hybrid DFT (HSE06) predicts that OsTiLi$_{2}$O$_{6}$ in R3, rhombohedral has a calculated band gap of 0.49 eV.

hybrid DFT (HSE06) predicts that NiPt(NH$_{3}$)$_{4}$(C$_{2}$O$_{4}$)$_{2}$·4H$_{2}$O in I222, orthorhombic has a calculated band gap of 4.62 eV.

hybrid DFT (HSE06) gives In$_{2}$MnTlO$_{6}$ in P1, triclinic a calculated band gap of 1.58 eV.

hybrid DFT (HSE06) predicts that NpNa$_{4}$O$_{4}$ in C2/m, monoclinic has a calculated band gap of 1.99 eV.

DFT (r2SCAN) gives Pd4P in Pm a calculated band gap of 0.00 eV.

hybrid DFT (HSE06) gives CrCo$_{3}$Mg$_{2}$S$_{8}$ in R-3m, rhombohedral a calculated band gap of 1.91 eV.

r²SCAN+rVV10 gives C$_{26}$H$_{34}$N$_{4}$O$_{6}$S$_{2}$ in P-1, triclinic a calculated band gap of 3.49 eV.

hybrid DFT (HSE06) predicts that ZrPuLiSe$_{4}$ in Imma, orthorhombic has a calculated band gap of 0.98 eV.